Computed values

CaO, +3% uniaxial deformation along [001] by DFT (PBE) => calculated E_g 3.57 eV; vs observed: unstrained CaO (NaCl type, Fm-3m): band gap 7.0 eV (approximate value)
HfZrCN (P3m1) by DFT (PBEsol) => formation energy per atom -1.30 eV/atom
zinc-blende BeSe (F-43m), +1.5% uniaxial strain along [111], other dimensions held by HSE06@PBE => calculated lowest direct bandgap 5.250 eV; vs observed: unstrained BeSe (zincblende, F-43m): smallest direct gap 5.5 eV (direct gap at zone centre)
ZrMoN2 (P-6m2) by MACE-MPA-0 (machine-learned potential) (remark: doubtful: it relaxed to a cell whose proportions differ from the given one's by over 8%) => formation energy per atom -0.87 eV/atom